crystal & symmetry & theory & result & experiment \\
\hline
K2Zr(PO4)2 & P-3 & r2SCAN shifted to the HSE06 gap & threshold energy for direct absorption of 1 per micrometer 6.62 eV; calculated excess of the optical onset over the energy gap 0.04 eV; threshold energy for direct absorption of 10 per micrometer 6.65 eV; linear absorption coefficient (direct transitions, 589 nm) 0.00 per μm; ideal solar cell efficiency for a 0.5 μm thick absorber with direct absorption only 0.0 % & - \\
Ni2Se3O8 & C2/c, #15 & HSE06 & calculated minimum direct band gap 4.61 eV & - \\
TiMn2C & P4/nmm, #129 & r2SCAN & EFG tensor eigenvalue Vzz for Ti 3.61 ×10²¹ V/m²; Ti quadrupolar asymmetry parameter ηQ 0.00; magnitude of the Ti quadrupole coupling constant 21.6 MHz; highest-frequency Ti NQR line 4.62 MHz; EFG tensor eigenvalue Vzz for C -0.19 ×10²¹ V/m²; C quadrupolar asymmetry parameter ηQ 0.00 & - \\
silicon & C2/m, #12 & r2SCAN & effective mass of electrons along the crystallographic b axis 0.15 m₀; electron effective mass along an axis tilted 11 degrees from [101] 0.34 m₀; electron effective mass along an axis tilted 30 degrees from [10−1] 2.0 m₀ & Si (phase not stated): electron mass 0.19 m_e (smallest effective mass) \\
magnesium metastannate & Pnma, #62 & r2SCAN & E_form -2.2 eV atom⁻¹ & - \\
Zr3NbMn8 & Cm, #8 & r2SCAN & mean atoms-in-molecules (AIM) charge on Zr 1.22 e; mean atoms-in-molecules (AIM) charge on Nb 0.41 e; mean atoms-in-molecules (AIM) charge on Mn -0.51 e & - \\
PbCd4Te5 & Imm2 & r2SCAN+rVV10 & Pb 6s orbital occupancy per atom 2.0; barycentre of the filled part of the Pb 6s band referenced to the valence band edge Ev -7.52 eV; Pb 6p orbital occupancy per atom 1.8; Cd 4d orbital occupancy per atom 10; barycentre of the filled part of the Cd 4d band referenced to the valence band edge Ev -8.53 eV; Te 5s orbital occupancy per atom 1.9 & - \\
LiAgUCl6 & P-31c, #163 & r2SCAN+U & E_form -1.8 eV atom⁻¹ & - \\
Ca2Pd4InSn & P-3m1 & r2SCAN & B0 69 GPa & - \\
Sc3CoCu2 & P4/mmm & r2SCAN & B0 97 GPa & - \\
Sc2Co2Sn & Cmmm, #65 & r2SCAN & Sc 3d orbital occupancy per atom 1.9; centroid of the occupied Sc 3d PDOS (EF = 0) -2.09 eV; Co 3d orbital occupancy per atom 7.9; centroid of the occupied Co 3d PDOS (EF = 0) -2.18 eV; Sn 5s orbital occupancy per atom 1.5; centroid of the occupied Sn 5s PDOS (EF = 0) -7.81 eV & - \\
CaPdAs & I41md, #109 & r2SCAN & optical absorption per unit volume of a small spherical particle in water between 400 and 700 nm 22 μm²/μm³; optical absorption per unit volume of a small spherical particle in water between 700 and 1350 nm 12 μm²/μm³ & - \\